First-principles data

formula  space group  system  method  remark  result
an extra Mn atom in fluorosilicate glass (SiOF) with 7% F  -  charge 0, mean over cells' lowest sites  r²SCAN+rVV10 on r²SCAN geometries  not checked against measurements; the glass is a bond-switching model  insertion energy relative to bulk Mn 2.00 eV; solution energy referenced to the isolated Mn atom -1.46 eV
one excess Co atom in organosilicate low-k dielectric (SiCOH) with 1/4 of bridges as CH₂  -  defect charge -1, EF at mid-gap, mean over cells (lowest-energy site in each)  r²SCAN  not checked against measurements; the glass is a bond-switching model  insertion energy relative to bulk Co 4.18 eV; solution energy referenced to the isolated Co atom -0.44 eV
trigonal tantalum hemicarbide  P-3m1  Ta-site vanadium, element-rich limits at μi = μi(pure element) or where a vacancy formation energy reaches zero, other compounds neglected  RPBE on r²SCAN geometries  not checked against measurements  heat of solution of bulk vanadium at the Ta-rich limit 0.49 eV; heat of solution of bulk vanadium at the C-rich limit -0.51 eV
cubic platinum dialuminide  Fm-3m  Al-site Mn  optB86b-vdW on r²SCAN geometries  not checked against measurements  solution energy of Mn relative to bulk Mn and bulk Al 1.46 eV
an extra Mo atom in amorphous GeSe  -  charge +4, Fermi level at mid-gap, mean over cells' lowest sites  r²SCAN  not checked against measurements; a learned potential made the glass; charge or spin leaves the guest in some cells  insertion energy relative to bulk Mo 1.87 eV; solution energy referenced to the isolated Mo atom -3.74 eV
an extra Co atom in amorphous In2O3  -  charge +3, Fermi level at mid-gap, mean over cells' lowest sites  DD-PBE0 on r²SCAN geometries  not checked against measurements; a learned potential made the glass  solution energy referenced to the isolated Co atom -7.18 eV
hexagonal tantalum disilicide  P6₂22  interstitial Rh atom  RPBE on r²SCAN geometries  not checked against measurements  heat of solution of Rh from bulk rhodium 2.08 eV
tetragonal molybdenum disilicide  I4/mmm  interstitial vanadium atom  RPBE on r²SCAN geometries  not checked against measurements; may not be converged with the cell's size  heat of solution of V from bulk vanadium 5.64 eV
hexagonal niobium mononitride  P-6m2  Nb-site Ga  r²SCAN  not checked against measurements  solution energy of Ga relative to bulk Ga and bulk Nb 4.36 eV
hexagonal niobium diboride  P6/mmm  chlorine trapped by the boron vacancy, chlorine uptake from gaseous Cl₂ at a site bordered by 1 B, counting the cost of creating the vacancy by moving one B to its elemental phase  PBEsol on rescaled r²SCAN geometries  not checked against measurements; the real crystal is probably full of vacancies, unlike this ideal one  solution energy without ZPE correction 7.99 eV; solution energy E_sol with r²SCAN ZPE 8.03 eV
ZrC  Fm-3m  K on Zr's site, rich limits set by the pure elements or spontaneous vacancies, ignoring other compounds  r²SCAN  not checked against measurements  heat of solution of bulk potassium at the Zr-rich limit 8.72 eV; heat of solution of bulk potassium at the C-rich limit 7.58 eV
ZrB2  P6/mmm  Zn on B's site, rich limits set by the pure elements or spontaneous vacancies, ignoring other compounds  optB86b-vdW on r²SCAN geometries  not checked against measurements; may not be converged with the cell's size  heat of solution of bulk zinc at the Zr-rich limit 1.32 eV; heat of solution of bulk zinc at the B-rich limit 2.90 eV
orthorhombic rhodium silicide  Pnma  Rh-site Ge, element-rich limits at μi = μi(pure element) or where a vacancy formation energy reaches zero, other compounds neglected  RPBE on r²SCAN geometries  not checked against measurements  heat of solution of bulk germanium at the Rh-rich limit 2.99 eV; heat of solution of bulk germanium at the Si-rich limit 1.41 eV
hexagonal molybdenum monocarbide  P-6m2  Mo-site Re, element-rich limits at μi = μi(pure element) or where a vacancy formation energy reaches zero, other compounds neglected  optB86b-vdW on r²SCAN geometries  not checked against measurements  heat of solution of bulk rhenium at the Mo-rich limit 0.05 eV; heat of solution of bulk rhenium at the C-rich limit -0.40 eV
cubic RuTi  Pm-3m  Ru-site Au, element-rich limits at μi = μi(pure element) or where a vacancy formation energy reaches zero, other compounds neglected  PBEsol on r²SCAN geometries  not checked against measurements  heat of solution of bulk gold at the Ru-rich limit 1.44 eV; heat of solution of bulk gold at the Ti-rich limit -0.07 eV
In_i in amorphous LaAlO₃  -  defect charge +2, EF at mid-gap, mean over cells (lowest-energy site in each)  DD-PBE0 on r²SCAN geometries  not checked against measurements; a learned potential made the glass  solution energy referenced to the isolated In atom -0.99 eV
TiSi  Pnma  Br trapped at a vacancy of Si, Br next to 5 Ti and 2 Si, including the vacancy's formation, Br taken from Br2 gas, removed Si referred to the pure element  r²SCAN+rVV10 on rescaled r²SCAN geometries  not checked against measurements  solution energy without ZPE correction 2.78 eV; solution energy E_sol with r²SCAN ZPE 2.81 eV
orthorhombic dinickel silicide  Pnma  Si-site Os  RPBE on r²SCAN geometries  not checked against measurements  solution energy of Os relative to bulk Os and bulk Si 3.31 eV
CoSi  P213  interstitial S, most stable site, S next to 3 Co and 2 Si, host Si displaced off the lattice sites, S taken from S2 gas  r²SCAN  not checked against measurements; the small cell strains the interstitial, raising its energy  solution energy without ZPE correction 6.42 eV; E_sol (with ZPE) 6.49 eV
amorphous-phase Zr₂Al₂O₇  -  one H2 molecule, deepest energy well in a single cell, centered 1.21 Å from the closest atom of the undisturbed matrix, with a closest contact of 2.09 Å between H and Al  r²SCAN on r²SCAN+rVV10 geometries  not checked against measurements; a learned potential made the glass; bonds of the glass change; for the intact gas, which may also react with the glass  binding energy of the dissolved species in the host (free gas as zero, negative if bound) 0.70 eV
Zr  P63/mmc  Fe on Zr's site  PBEsol on r²SCAN geometries  not checked against measurements  heat of solution of Fe from bulk iron 1.06 eV
Ta2N  P-31m  Hf on Ta's site  PBEsol on r²SCAN geometries  not checked against measurements  solution energy of Hf relative to bulk Hf and bulk Ta -0.63 eV
hexagonal molybdenum phosphide  P-6m2  oxygen trapped by the phosphorus vacancy, O uptake from H₂O with H₂ evolution, at a site bordered by 3 Mo, counting the cost of creating the vacancy by moving one P to its elemental phase  r²SCAN  not checked against measurements  solution energy without ZPE correction 3.18 eV; E_sol (with ZPE) 2.96 eV
hexagonal AlNTi₂  P6₃/mmc  Ti-site Ca  optB86b-vdW on r²SCAN geometries  not checked against measurements  solution energy of Ca relative to bulk Ca and bulk Ti 2.43 eV